Simulation summary

Compound; Case; Functional; Bader charge of W (ground state) [e]; Bader charge of W (with the core hole, counting its charge) [e]
adsorbate-free W (110) facet; "surface W atom (bonded to 10 W, and to C and O of the adsorbate; 0.1 Å above the adsorbate-free surface's top heavy atom) beside intact adsorbed acetone, 0.88 nm⁻² coverage"; r2SCAN on r2SCAN+rVV10 geometries; 0.34; -0.24